{"compound": "CsO₂Sc", "space_group": "R3̄m, #166", "method": "SevenNet-0 (machine-learned potential)", "K_0 [GPa]": 100}
{"compound": "N₂ScY", "space_group": "P4/mmm, #123", "system": "1 + 1 superlattice", "method": "PBEsol", "K_0 [GPa]": 186}
{"compound": "Pd4TeS", "space_group": "P-3m1", "system": "2 + 2 superlattice", "method": "PET-MAD-S 1.6 (machine-learned potential)", "K_0 [GPa]": 129}
{"compound": "La4MgAgPb2", "space_group": "P4/mmm", "system": "1 + 1 superlattice", "method": "PET-MAD-S 1.6 (machine-learned potential)", "K_0 [GPa]": 47}